Simulation summary

- ordered Hf₀.₅Ti₀.₅N (P4/mmm, #123): WC formation energy -1.85 eV/atom
- ScAlO₃ (C2/m, #12): DFT (PBEsol) electron effective mass 1.31 m_e
- W₂LaNaO₈ (I4̄, #82), uniaxial strain ε = +3% along [001]: DFT (PBE) lattice constant a 5.384 Å, lattice constant c 12.09 Å, density 6.233 g/cm³, mean distance to the nearest neighbour 1.934 Å, shortest distance from Na to its first shell of neighbours 2.611 Å, longest distance from Na to its first shell of neighbours 2.614 Å
- alpha-cristobalite SiO2 (P43212), +6.75% shear strain between [001] and [100]: non-SCC DFTB (tight binding) energy relative to the unstrained cell 13.21 meV/atom, shear stress 4.445 GPa